According to LDA, MgZnSe<sub>2</sub> (P3m1, No. 156) has a calculated band gap of 1.6 eV. At the GGA-PBEsol level, BaPb<sub>3</sub>F<sub>8</sub> (Pm-3m, No. 221) shows a directionally averaged hole effective mass (harmonic mean) of 3.582 m_0, a G<sub>VRH</sub> of 24.43 GPa, a VRH-averaged elastic modulus E of 65.98 GPa, a max. Γ phonon freq. (computed cell) of 328.6 cm^-1, an energy of mixing ΔE<sub>mix</sub> (reference states: PbF<sub>2</sub> and BaF<sub>2</sub>, both in space group Fm-3m) of 3.835 meV atom⁻¹ and a Poisson's ratio (Voigt–Reuss–Hill average) of 0.350.